First-principles data

HSE06 run on CoCu2Sn2 (P-6m2, hexagonal) finished: lowest zone-center optical phonon frequency (negative if imaginary) = 105.4 1/cm
N12 run on RhCuAg4 (Pmmm, orthorhombic) finished: atomic volume = 15.6 Å³/atom
PET-OMat-S (machine-learned potential) run on CsRb3AuBr3 (Amm2, orthorhombic) finished: shear sound speed (polycrystalline) = 1.209 km s⁻¹, θD from elastic constants = 112.3 K
r²SCAN+SOC run on CaZr2Pd2 (I4/mmm, tetragonal) finished: computed band gap = 0.00 eV
HSE12s run on BaTa2Se6 (P-31m, trigonal) finished: K0 = 35 GPa
BEEF-vdW run on Sc2AlN3 (C2/m, monoclinic) finished: computed band gap = 0.46 eV
r2SCAN run on NaAlAsH (P63mc, hexagonal), -2% uniaxial deformation along [11-20] finished: atomic volume = 18.4 Å³/atom
PBEsol run on magnesium dibromide (I-42d, tetragonal) finished: static dielectric constant = 4.7
BLYP run on K2ScH5 (P4/mmm) finished: computed band gap = 2.33 eV
r2SCAN run on SrZrP2O8 (C2/m, monoclinic) finished: computed band gap = 4.71 eV
PBEsol run on YSc4GaN6 (Pmmm, orthorhombic) finished: θD from elastic constants = 754.5 K
PBEsol run on CaTiPd2 (P4/mmm), on the lattice of CaTiNi2 finished: ρ0 × λ (∥ c) = 11.26 10⁻¹⁶ Ω m²
r2SCAN run on Sn4STe3 (R-3m, rhombohedral), -1% uniaxial deformation along [11-20] finished: E(ε) − E(0) = 0.401 meV per atom, uniaxial stress σ (positive in tension) = -0.491 GPa
LDA run on BaAuIn3 (I4mm) finished: formation energy = -0.56 eV per atom
rSCAN run on VPt2Al (Fm-3m, cubic) finished: DOS within ~0.2 eV of EF = 0.676 states/eV per atom, mean magnitude of the group velocity on the Fermi surface = 4.509 10⁵ m/s, spin polarization ratio near the Fermi energy = 31.80 %, maximum local spin moment = 2.040 Bohr magnetons
MACE-MPA-0 (machine-learned potential) run on Pb2HgSTe2 (Imm2, orthorhombic) (remark: without LO-TO splitting) finished: highest-frequency Γ mode without LO–TO splitting = 178 1/cm
r2SCAN run on SrBa2PbTeSe3 (Pm, monoclinic) finished: atomic volume = 35.1 Å³/atom
evGW0@PBEsol run on V4Co4SiGe3 (P-43m, cubic) finished: computed band gap = 1.01 eV
optB88-vdW run on Mn2CoSn (F-43m, cubic), -1% biaxial strain parallel to (111) finished: computed band gap = 0.00 eV
HSE06 run on MgCN2 (P63/mmc) finished: computed lowest direct bandgap = 5.410 eV
r²SCAN+SOC run on Sc4CS2 (Cmmm) finished: formation energy = -1.53 eV per atom
r2SCAN run on Cd3PbSeTe3 (R3m, rhombohedral) finished: volumetric mass density = 5.785 g/cc, ⟨dNN⟩ = 2.831 Å, lattice parameter along the a axis = 4.565 Å, c = 48.02 Å, Pb-site bond length averaged over the 4 nearest neighbours = 3.095 Å
MACE-MPA-0 (machine-learned potential) run on Ca2AuCu (P4/mmm, tetragonal) finished: atomic volume = 23.5 Å³/atom
HSE06 run on ScAl2CNO (R-3m), +3% uniaxial strain along [11-20] finished: computed lowest direct bandgap = 1.967 eV, E(ε) − E(0) = 10.16 meV per atom, uniaxial stress σ (positive in tension) = 9.653 GPa